Calculated properties

At the r2SCAN level, O interstitial in an amorphous In-Zn mixed oxide (In:Zn = 1:3 by moles of metal) (at a site where it rests at charge 0 as a peroxide ion, with O bonded to Zn at 1.94 Å, Zn at 2.09 Å, In at 2.42 Å, and O bonded to Zn at 2.01 Å, In at 2.16 Å, Zn at 2.50 Å) (remark: a learned potential made the glass; not checked against measurements, and a related check on crystals missed; the RPA puts such levels lower in energy; one site in one model) shows a (0/2-) level's depth below the conduction band minimum of 0.24 eV.

At the HISS level, oxygen interstitial (O_i) in a-In-Ga-Zn-O with In:Ga:Zn = 10:1:1 (site whose q = 0 optimized structure is a peroxide, cation distances 2.28 and 2.28 Å (both In) for one O, 1.92 Å (Ga), 2.23 Å (In) and 2.60 Å (In) for the other) (remark: a learned potential made the glass; not checked against measurements, and a related check on crystals missed; a single hole may be bound too weakly; one site in one model; includes a lasting rearrangement of the glass) shows a (0/-) level's depth below the conduction band minimum of 0.86 eV, a (-/2-) level's depth below the conduction band minimum of 1.27 eV, a (0/-) level relative to the valence band maximum of 2.08 eV and a (-/2-) level relative to the valence band maximum of 1.68 eV.

At the HISS level, oxygen interstitial (O_i) in a-In-Ga-Zn-O with In:Ga:Zn = 1:3:6 (at a site where it rests at charge 0 as a peroxide ion, with O bonded to Ga at 1.92 Å, Zn at 2.13 Å, Zn at 2.19 Å, and O bonded to Zn at 2.08 Å, Ga at 2.08 Å) (remark: a learned potential made the glass; not checked against measurements, and a related check on crystals missed; one site in one model; includes a lasting rearrangement of the glass) shows a (0/2-) level's depth below the conduction band minimum of 1.66 eV and a (0/2-) level relative to the valence band maximum of 1.83 eV.

According to HISS, self-trapped holes (peroxide, charge state +2) in amorphous In-Ga-O (In:Ga = 1:2) (on atoms no more than a few Å from an O site at the VB top that originally had one Ga–O bond of 1.95 Å and In–O bonds of 2.14 and 2.23 Å) (remark: a learned potential made the glass; not checked against measurements, and a related check on crystals missed; one site in one model) has a (2+/0) level's depth below the conduction band minimum of 1.94 eV and a (2+/0) level relative to the valence band maximum of 1.93 eV.

According to HSE06 (relaxed in HSE06), interstitial O in amorphous InGaZnO4 (cooled at 270 K/ps) (at a site where it rests at charge 0 as a peroxide ion, with O bonded to Zn at 1.91 Å, Zn at 1.98 Å, and O bonded to Ga at 1.91 Å, Zn at 2.16 Å) (remark: a learned potential made the glass; not checked against measurements, and a related check on crystals missed; one site in one model) has a (0/-) level's depth below the conduction band minimum of 0.68 eV, a (-/2-) level's depth below the conduction band minimum of 1.46 eV, a (0/2-) level relative to the valence band maximum of 1.60 eV, a (0/-) level relative to the valence band maximum of 1.99 eV and a (-/2-) level relative to the valence band maximum of 1.21 eV.

According to HSE06 (relaxed in HSE06), a-InGaZnO (In:Ga:Zn = 1:3:2) with one O atom replaced by Cl (3-fold O site, pre-defect distances 1.82/1.88 Å to Ga and 1.94 Å to Zn) (remark: a learned potential made the glass; not checked against measurements; one site in one model; the ion has left its site, so it's more like an interstitial near a neutral vacancy) has a (+/-) level's depth below the conduction band minimum of -0.27 eV.

According to HSE06 (relaxed in HSE06), a-InGaZnO (In:Ga:Zn = 5:1:3) with one O atom replaced by N (four-coordinate oxygen site, bonds of 2.07, 2.23 and 2.34 Å to In and 2.15 Å to Zn before the defect is introduced) (remark: a learned potential made the glass; not checked against measurements, and a related check on crystals missed; one site in one model; may include the glass's own relaxation) has a (+/0) level's depth below the conduction band minimum of 0.73 eV, a (0/-) level's depth below the conduction band minimum of 0.17 eV, a (+/-) level relative to the valence band maximum of 1.83 eV, a (+/0) level relative to the valence band maximum of 1.55 eV and a (0/-) level relative to the valence band maximum of 2.10 eV.

According to DD-PBE0, F on O's site in amorphous In-Ga-Zn oxide (In:Ga:Zn = 1:4:1) (at an O site originally bonded to Zn at 1.96 Å, Zn at 1.98 Å, Ga at 2.02 Å, In at 2.17 Å) (remark: a learned potential made the glass; not checked against measurements; one site in one model) has a (+/-) level's depth below the conduction band minimum of 0.21 eV.